DFT results

formula & case & method & remark & impurity segregation energy with respect to the substitutional position in bulk Ru (negative = attractive) [eV] \\
\hline
Cl at the (21-31) twin boundary in hcp Ru & substituting for Ru on the boundary plane, one solute atom per 0.93 nm² & r2SCAN meta-GGA & this method missed its lab check & -1.74 \\